First-principles data

| formula | space group | system | theory | remark | result |
|---|---|---|---|---|---|
| amorphous Ga-Zn oxide (Ga:Zn = 2:1) | - | Ga atom (with a share of the trapped electrons; neighbours O at 1.82, 1.88 and 1.93 Å; nearest metal Ga at 2.44 Å; 5.41 Å from the defect) at interstitial H (charge -1; as a hydroxyl; nearest metals Ga at 2.4 Å, Zn at 2.5 Å, Zn at 2.7 Å, Ga at 3.2 Å and Ga at 3.2 Å) | r²SCAN | a learned potential made the glass; metals trap two of the electrons | excess s-electron population in the atomic sphere over that of the same atom in the absence of the defect 0.04 |
| Si(110), with one H on each top Si atom | - | surface Si atom (bonded to 3 Si, and to Si of the adsorbate; level with the adsorbate-free surface's top heavy atom) beside the adsorbed product of the step Si-H* + SiH3(NiPr2) → Si-SiH3* + HNiPr2, coverage 0.80 per nm² | PBEsol ΔSCF on r2SCAN+rVV10 geometries | its lab check passed, but had no case like this; the product may have lower forms | E_B(Si 2p3/2) (adsorbate-free surface E_vac = 0, calibrated to one experimental line) 104.12 eV; Si 2p3/2 core-level shift with respect to the substrate line 0.09 eV |
| SiH₂I₂···SiHCl reactant complex on the gas-phase insertion pathway to SiH₂ISiHClI | - | multiplicity: singlet | ωB97M-V//ωB97X-D3(BJ) | not checked against measurements | enthalpy change from the free reactants at 298 K -30.7 kJ mol⁻¹ |
| dangling bond of Si3≡Si• type near the Si(001)/HfO₂ interface | - | 0.7 Å into the Si from interface 2, the lower (001) face of Si against HfO2, total charge 0, reaction: Si-Cl + H2O → Si-OH + HCl | r²SCAN | one path at one site in one model; an end point may not be fully relaxed; more than one step, with one saddle converged; the path dips below its end; only H's modes are counted, with one too many at the saddle; not checked against measurements | zero-point energy contribution to the forward reaction barrier for hydrogen (¹H) -0.030 eV; forward-barrier shift from zero-point motion with deuterium -0.022 eV; zero-point vibrational energy correction to the reverse activation barrier, ordinary hydrogen (¹H) 0.102 eV; zero-point energy correction to the reverse barrier for deuterium 0.072 eV; reaction-energy shift from zero-point motion for ¹H -0.132 eV; ZPE(final state) − ZPE(initial state), D isotope -0.094 eV |
| gas-phase protolysis Rh(EtCp)(cod) + HCOOH → Rh(HCOO)(cod) + EtCpH | - | EtCpH: 1-ethylcyclopentadiene, cod: 1,5-cyclooctadiene | PBE0-D3(BJ)//ωB97X-D3(BJ) | the same calculation in ωB97M-V missed its lab check on activation energies; part of the path wasn't followed, so the barrier may be higher | 298 K activation enthalpy for the singlet channel measured from the separated-reactant asymptote 92.4 kJ mol⁻¹ |
| Si0.5Ge0.5(100)-(2×1), with one H on each dimer atom | - | C atom (in C2H6Al; bonded to 3 H and Al; one of 2 alike) of the adsorbed product of the step Si-H* + AlMe3 → Si-AlMe2* + CH4, coverage 0.82 per nm² | PBEsol ΔSCF on r2SCAN+rVV10 geometries | its lab check passed, but had no case like this; one random arrangement of the alloy; the product may have lower forms | E_B(C 1s) (adsorbate-free surface E_vac = 0, calibrated to one experimental line) 288.55 eV |
| amorphous In-Ga-Zn oxide (In:Ga:Zn = 1:2:1) | - | Zn atom (bonded to 4 O at 1.93 to 1.97 Å), defect-free, quenched sample 6 | r2SCAN with semicore states | such values missed their lab check; a learned potential made the glass | ⁶⁷Zn NQCC (C_Q) 13.6 MHz |
| H₃PO₄-promoted aqueous Ge-Ge hydrolysis in germanium modeled as the Ge(GeH₃)₃-GeH₃ cluster | - | adduct-free direct pathway, 1 M etchant, 3 added explicit waters | r2SCAN-D4/SMD//B3LYP-D4 | this method missed its lab check | ΔG(separated reactants → reactant complex) at 25 °C 26.9 kJ mol⁻¹; ΔG‡ of the first step (concerted Ge–O formation and Ge–Ge cleavage) measured from the separated reactants at 25 °C 182.2 kJ mol⁻¹; G(intermediate) − G(separated reactants) at 25 °C (bond broken, new group on the center) 165.1 kJ mol⁻¹ |
| the reaction Ru(C6H6)(chd)* → Ru(cyclo[CH2CHCHCHCHCH])(C6H6)* + H* on Ru(10-15) precovered with 5.9 CO per nm² | - | 1.69 nm² cell, chd: 1,3-cyclohexadiene | optB88-vdW//rev-vdW-DF2 | the same calculation in rev-vdW-DF2 missed its lab check on clean surfaces' barriers; the clean surface's value is doubtful | TS energy shift, covered minus clean surface, gas-referenced 0.11 eV |
| amorphous In-Ga-Zn oxide (In:Ga:Zn = 3:2:1) | - | O atom (bonded to 3 In and 1 Zn; 3.08 Å from the defect) at an O vacancy (charge +2; the missing O was bonded to 2 In, 1 Ga and 1 Zn; nearest metals In at 2.4 Å, In at 2.5 Å, Ga at 2.6 Å, Zn at 2.9 Å and Zn at 3.0 Å) | r²SCAN | not checked against measurements; a learned potential made the glass; without the cell's charged background, about 0.2 eV higher per unit of positive charge; with the core hole its sign may differ | initial-state chemical shift of the O 1s binding energy from its mean in the defect-free film 0.07 eV; change in the atom's initial-state O 1s binding energy on introducing the defect -0.03 eV |
| hexagonal lanthanum oxide | #164 | zirconium–aluminum complex (Zr_La–Al_La), charge -1, C1 symmetry, local vibrational mode: the highest of 4 found about its light atoms, mainly a stretch of O-Al | r²SCAN | - | mode kinetic energy fraction on O at 1.77 Å from the defect's Al 0.56; fraction of the mode's kinetic energy localized on the defect's Al atom 0.37; mode kinetic energy fraction on O at 1.82 Å from the defect's Al 0.03; mode kinetic energy fraction on O at 1.78 Å from the defect's Al 0.02; polar angle θ of the displacement relative to c (defect Al) 87 degrees |
| Al(N(CH₃)₂)I* ⟶ AlI* + N(CH₃)₂* over the Al termination of D023-type ZrAl₃(110) | - | - | rev-vdW-DF2 | this method puts whole depositions too far uphill | reaction energy for separately adsorbed reactants and products 0.17 eV |
| ordered Hf₀.₅Zr₀.₅O₂ | #7 | nitrogen–magnesium complex (N_O–Mg_Hf), polar orthorhombic phase, Hf and Zr in alternate (001) planes, charge +2, spin 1/2, on the O site with 2 Hf and 1 Zr at a mean 2.11 Å, about C1 symmetry, nucleus: Mg with 6 O at 1.93 to 2.33 Å and 1 N at 2.30 Å, part of the defect, 2.3 Å from the atom with the most spin | PBEsol on HSE06 geometries | the isotropic part lacks core polarization | A_iso(²⁵Mg) 0.57 MHz; axial component b of the ²⁵Mg hyperfine tensor (A_∥ = A_iso + 2b) 0.20 MHz |
| clean Cu(111) | - | C atom (in C2H6Al; bonded to 3 H and Al; one of 2 alike) of the adsorbed product of the step AlMe3 → AlMe2* + Me*, areal coverage of 1.14 per square nanometer | RPBE ΔSCF on r2SCAN+rVV10 geometries | its lab check passed, but had no case like this; the product may have lower forms | C 1s binding energy (referenced to the Fermi level, calibrated to one measured line) 283.14 eV |
| α-cristobalite SiO2(101) with 4.9 single silanols per nm² | - | band of the bend of OH bonded to Hf and Si (mixed with the Si-O stretch of OH bonded to Si; bend of OH bonded to Si; 2 modes per cell) at the reacting site before the step Hf-O-H* + Ti(OMe)4 → Hf-O-Ti(OMe)3* + MeOH (earlier: HfCl4 binds at O-H and loses Cl as HCl, then H2O replaces the grafted group's Cl with OH, releasing HCl (three times)), 1.6 nm² cell | GGA-PBEsol | not checked against measurements; rough, from few k-points | in-plane IR intensity per cell (x + y) 430 km/mol |
| monoclinic Ni3 Sn4 | #12 | Ni₃Sn₄-type, b < c < a setting, monoclinic angle β = 105°, [001] uniaxial tension under relaxed lateral and shear stresses | r²SCAN | not checked against measurements | critical engineering strain ε_c at peak tensile stress 10 % |